Computed values

film of SiO$_2$ on (110) Si$_{0.75}$Ge$_{0.25}$ fully strained to Si, O atom (bonded to 2 Si at 1.64 Å with an angle of 149°; 2.5 Å from the defect's centre; 2.9 Å into the amorphous SiO2 from the interface) at an O vacancy (charge 0; 0.9 Å into the amorphous SiO2 from the interface) in a stack by r2SCAN ΔSCF on HSE06 geometries (remark: atoms' shifts narrowly missed their lab check; one small model of the interface) → core-level O 1s binding-energy shift (relative to the same atom without the defect) -0.26 eV